Simulation summary

In6PAs4Sb (P3m1) was studied in DFT (r2SCAN), where its energy of formation equals -0.33 eV/atom.